We ran r²SCAN and r²SCAN+rVV10 on BaSrCa$_2$Sb$_2$O in I4mm, #107 and found that its max. EO coefficient r$_{ij}$ is 2.92 pm/V, its largest product of the cubed refractive index and the Pockels coefficient is 66.0 pm/V and its highest n³r normalized by the relative permittivity in the field direction is 3.98 pm/V. We ran r²SCAN on Ba$_2$CaSeO$_6$ in Fm$\bar{3}$m, #225 and found that its ε(0) is 15.0. When Sr$_2$MgAs$_2$ in Cmc2$_1$, #36 is calculated with r²SCAN, the powder SHG coefficient is 5.34 pm/V, the d$_{max}$ for E(2ω) ∥ E(ω) is 9.19 pm/V and the Miller's ratio is 0.020 pm/V. We ran r²SCAN+rVV10 and r²SCAN on Ag$_2$HgSiTeS$_3$ in Cm, #8 (remark: signs depend on the cell's orientation) and found that its piezoelectric stress constant (e$_{31}$) is 0.23 C m⁻², its piezoelectric stress constant (e$_{32}$) is 0.08 C m⁻², its piezoelectric stress constant (e$_{33}$) is 0.08 C m⁻² and its piezoelectric stress constant (e$_{35}$) is 0.02 C m⁻². When valence-band holes in MgGaAlTe$_2$Se$_2$ in P1, #1 is calculated with HSE06 with spin–orbit coupling, the thermopower at 900 K for a doping level of 1e+18 cm⁻³ is 746 uV/K, the thermopower at 900 K for a doping level of 1e+19 cm⁻³ is 548 uV/K, the thermopower at 900 K for a doping level of 1e+20 cm⁻³ is 351 uV/K and the thermopower at 900 K for a doping level of 1e+21 cm⁻³ is 164 uV/K. When holes in HgCd2O3 in R-3m is calculated with HSE06 with spin–orbit coupling, the thermopower at 300 K for a doping level of 1e+18 cm⁻³ is 723 uV/K, the thermopower at 300 K for a doping level of 1e+19 cm⁻³ is 525 uV/K, the thermopower at 300 K for a doping level of 1e+20 cm⁻³ is 328 uV/K and the thermopower at 300 K for a doping level of 1e+21 cm⁻³ is 145 uV/K. We ran r²SCAN and r²SCAN+rVV10 on ZnInGaSe4 in I-4 and found that its high-frequency dielectric constant ε$_∞$ is 6.92, its ionic part of the relative permittivity is 3.17, its refractive index (RI) is 2.63, its Δn is 0.016, its reflectance in the transparent region below the gap is 0.202 and its electronic contribution to the polarizability is 27.9 Å³ per formula unit. We ran r²SCAN on Sc$_4$SeS$_3$ in Cmmm, #65 and found that its phonon energy at which the cumulative resistivity at 77 K reaches 50% of its total is 16 meV.